First-principles data

Ca3Cu2Zn2P4 (P-3m1, no. 164), (10-11) facet, Ca (out of CaP) termination above Cu, P (out of CaP) and P / r2SCAN / outward relaxation of surface Ca atoms relative to the slab center -0.34 angstrom
LiGdCl4 (I41/a, no. 88), (112) facet, half a layer of Cl termination above Cl, half a layer of Cl and Cl, from the bulk band edges / r2SCAN / IP 8.45 eV
4H-SiC, interstitial C / r2SCAN / E(2+/1+) - E_VBM 0.63 eV / E(1+/0) - E_VBM 1.15 eV / E(0/1-) - E_VBM 2.18 eV / E(1-/2-) - E_VBM 2.41 eV
SrCuF4 (I4/mcm, no. 140), (001) facet, half a layer of Cu termination above 2 F / r2SCAN / theoretical surface band gap 2.02 eV
LiLa4NiO8 (Cmmm, no. 65), (131) facet, half a layer of O termination above 2 La, from the bulk band edges / HSE06 / conduction band minimum below the vacuum level 2.84 eV
Cr5Al8 (R3m, no. 160), (02-21) facet, 2 Cr termination above 2 Al / r2SCAN / WF 4.01 eV
La3CuGeS7 (P63, no. 173), N-on-S substitution, Wyckoff position 6c at (0.11, 0.59, 0.73) / r2SCAN with HSE06 band edges (remark: further charges may be stable) / E(0/1-) - E_VBM 0.61 eV / E_CBM - E(0/1-) 2.09 eV
Ho2Zn17 (R-3m, no. 166), (01-12) facet, half a layer of Zn termination above Ho / r2SCAN / outward relaxation of surface Zn atoms relative to the slab center -0.06 angstrom
diamond-cubic Ge, H-Bi pair (H_i–Bi_Ge) / HSE06 / binding energy Eb for (Bi_Ge-H_i)^0 from Bi_Ge^1+ + H_i^1- (energy cost of separating the pair) 1.10 eV
Sc3MnAl3Si2 (P-62m, no. 189), neutral vacancy on the Si sublattice, μ_Si at the Si-rich limit / r2SCAN / E_f (unrelaxed) 2.39 eV / total magnetic moment change ΔM 0.1 Bohr magnetons
åkermanite-type Ba2CoGe2O7, (100) facet, O termination above Ba, from the bulk band edges / HSE06 / conduction band minimum below the vacuum level 2.39 eV
LaTa3O9 (P21/m, no. 11), vacancy on the La sublattice / r2SCAN with HSE06 band edges (remark: By its imaginary polar vibration the perfect crystal would distort at 0 K, and these numbers are for the undistorted form) / E_ZPL (electron capture, initial charge -2) 3.55 eV / lattice relaxation energy for electron capture by the -2 charge state 1.37 eV / average phonon energy for electron capture in charge state -2 58 meV / S (Huang–Rhys, lower bound) for e⁻ capture at q = -2 23.8 / classical barrier height Eb for radiationless electron capture at defect charge -2 0.87 eV / emission peak energy for radiative electron capture in charge state -2 2.19 eV